Crystal; Space group; System; Theory; Remark; Result
3C-SiC; F-43m; interstitial N, 3C polytype, charge 0, spin 1/2, about C2v symmetry, nucleus: C with 1 N at 1.38 Å and 2 Si at 1.79 Å, with the most spin; HSE06; -; "¹³C isotropic hyperfine parameter a_iso 68.6 MHz; axial component b of the carbon-13 hyperfine tensor (A∥ = a + 2b) 66.4 MHz; Voronoi spin population of the atom 0.677 electrons; s-projected spin magnetization within the atom's PAW sphere 0.022 electrons; PAW-sphere p spin population of the atom 0.361 electrons"
C; Fd-3m; F on a lattice site (F_C), charge -1, spin 1, about C3v symmetry, nucleus: C with 4 C at 1.54 to 1.56 Å, 2.56 Å from the atom with the most spin, mean of 6 alike; r2SCAN on HSE06 geometries; in a test radical the isotropic part was over 25% off the all-electron value; "¹³C isotropic hyperfine parameter a_iso 4.64 MHz; axial component b of the carbon-13 hyperfine tensor (A∥ = a + 2b) 0.68 MHz"
alpha-Al₂O₃; R-3c; pair made of a missing O atom and a C substitutional on O (V_O–C_O), charge +1, spin 1/2, about C1 symmetry, nucleus: C with 4 Al at 1.87 to 2.08 Å, part of the defect and with the most spin; DD-PBE0 on HSE06 geometries; -; "¹³C isotropic hyperfine parameter a_iso 42.1 MHz; axial component b of the carbon-13 hyperfine tensor (A∥ = a + 2b) 65.7 MHz; Voronoi spin population of the atom 0.754 electrons"
monoclinic Ga₂O₃; -; C substitutional on O (C_O), charge +1, spin 1/2, on the O site with 3 Ga at a mean 1.87 Å, about Cs symmetry, nucleus: C with 1 O at 1.45 Å and 3 Ga at 1.97 to 2.27 Å, part of the defect and with the most spin; DD-PBE0 on HSE06 geometries; this charge is never the stable one; "¹³C isotropic hyperfine parameter a_iso 86.5 MHz; axial component b of the carbon-13 hyperfine tensor (A∥ = a + 2b) 60.8 MHz; Voronoi spin population of the atom 0.613 electrons"
m-ZrO₂; -; C substitutional on O (C_O), charge +1, spin 1/2, on the O site with 3 Zr at a mean 2.09 Å, about C1 symmetry, nucleus: C with 1 O at 1.38 Å and 3 Zr at 2.28 to 2.50 Å, part of the defect and with the most spin; PBEsol on HSE06 geometries; this charge is never the stable one; "¹³C isotropic hyperfine parameter a_iso 44.0 MHz; axial component b of the carbon-13 hyperfine tensor (A∥ = a + 2b) 51.5 MHz; Voronoi spin population of the atom 0.563 electrons"
quartz (SiO₂); P3₂21; pair made of a C substitutional on O and a C substitutional on O (C_O–C_O), charge +1, spin 1/2, about C1 symmetry, nucleus: C with 1 C at 1.30 Å and 2 Si at 1.87 Å, part of the defect and with the most spin; PBEsol on HSE06 geometries; this charge is never the stable one; "¹³C isotropic hyperfine parameter a_iso 1.48 MHz; axial component b of the carbon-13 hyperfine tensor (A∥ = a + 2b) 31.5 MHz; Voronoi spin population of the atom 0.315 electrons"
baddeleyite-type HfO₂; -; pair made of a missing O atom and a C substitutional on O (V_O–C_O), charge -1, spin 1/2, on the O site with 4 Hf at a mean 2.20 Å and the O site with 3 Hf at a mean 2.08 Å, about C1 symmetry, nucleus: C with 4 Hf at 2.09 to 2.17 Å, part of the defect, 4.36 Å from the atom with the most spin; DD-PBE0 on HSE06 geometries; -; "¹³C isotropic hyperfine parameter a_iso 7.45 MHz; axial component b of the carbon-13 hyperfine tensor (A∥ = a + 2b) 4.34 MHz; Voronoi spin population of the atom 0.058 electrons"
β-Si3N4; P63/m; C on Si's site next to interstitial O, charge -1, spin 1/2, about C1 symmetry, nucleus: C with 1 O at 1.22 Å and 2 N at 1.42 to 1.43 Å, part of the defect, 3.2 Å from the atom with the most spin; HSE06; this charge is never the stable one; "¹³C isotropic hyperfine parameter a_iso -0.18 MHz; axial component b of the carbon-13 hyperfine tensor (A∥ = a + 2b) 0.44 MHz; Voronoi spin population of the atom 0.000 electrons"